Calculated properties

At the DFT-r2SCAN level, FePt₁₂Ga₃ (P4/mmm, tetragonal) shows a N(E_F) of 0.63 per eV per atom.

At the DFT-r2SCAN level, Mg3Ag4Ga (Immm) shows a N(E_F) of 0.27 per eV per atom.

According to DFT-r2SCAN, Ca2PdPt3Ga4 (P-4m2) has a N(E_F) of 0.48 per eV per atom.

According to DFT-r2SCAN, Am₆MoO₁₂ (R3̄, rhombohedral) has a N(E_F) of 0.078 per eV per atom.

At the r2SCAN+rVV10 level, La3RuBi (P63/mmc) shows a N(E_F) of 0.85 per eV per atom.

At the DFT-r2SCAN level, CaSc3Ni8 (R3m) shows a N(E_F) of 0.61 per eV per atom.

At the DFT-r2SCAN level, La₂CuGeN (P2₁/m, monoclinic) shows a N(E_F) of 0.34 per eV per atom.

At the DFT-r2SCAN level, Ba₅Au₄In (P4/mmm, tetragonal) shows a N(E_F) of 0.79 per eV per atom.

At the DFT-r2SCAN level, Y₈Mg₂In (C2/m, monoclinic) shows a N(E_F) of 0.84 per eV per atom.

At the DFT-r2SCAN level, La₃Ga₃Al₈ (Immm, orthorhombic) shows a N(E_F) of 0.29 per eV per atom.

According to DFT-r2SCAN, Mg₃TiPd₂ (Fd3̄m, cubic) has a N(E_F) of 0.54 per eV per atom.

At the DFT-r2SCAN level, CaLaPt8Ga2 (P6/mmm) shows a N(E_F) of 0.42 per eV per atom.

At the DFT-r2SCAN level, ZrPtZn₁₁ (C2/m, monoclinic) shows a N(E_F) of 0.28 per eV per atom.

According to DFT-r2SCAN, Ni5GeP2 (Immm) has a N(E_F) of 0.59 per eV per atom.

According to DFT-r2SCAN, HfZr6Zn (Pm-3) has a N(E_F) of 1.37 per eV per atom.

According to r2SCAN+U, MnSbO4 (Cm) has a N(E_F) of 0.050 per eV per atom.

According to DFT-r2SCAN, Y₃Sc₃IrGe₂ (Amm2, orthorhombic) has a N(E_F) of 0.48 per eV per atom.

According to DFT-r2SCAN, TiTa₂Ir (Ama2, orthorhombic) has a N(E_F) of 0.63 per eV per atom.

According to DFT-r2SCAN, Cu₃Ni₃Se₈ (R3̄m, rhombohedral) has a N(E_F) of 0.55 per eV per atom.

At the DFT-r2SCAN level, LaFeGe (P4/nmm, tetragonal) shows a N(E_F) of 0.66 per eV per atom.

At the DFT-r2SCAN level, V₆NiSi (Pm3̄, cubic) shows a N(E_F) of 1.12 per eV per atom.

At the r2SCAN+rVV10 level, Sr₂Ag₄SnBi₃ (P4̄m2, tetragonal) shows a N(E_F) of 0.28 per eV per atom.

According to DFT-r2SCAN, Sc₂Ni₅GaB₂ (P4/mbm, tetragonal) has a N(E_F) of 0.66 per eV per atom.

According to DFT-r2SCAN, Fe₂PtGe (P4/mmm, tetragonal) has a N(E_F) of 0.59 per eV per atom.